Compound; Space group; Method; Remark; Formation energy [eV/atom]
Sb8Te5S7; Pm; rev-vdW-DF2; doubtful: it includes the strain energy of another functional's geometry; -0.22
RhMnTiHf; P4mm, no. 99; LDA; -; -0.61
GaKH; R-3m, no. 166; LDA; doubtful: it includes the strain energy of another functional's geometry; -0.26
PdCa2N2; I4/mmm, no. 139; HSE06; doubtful: it includes the strain energy of another functional's geometry; -0.39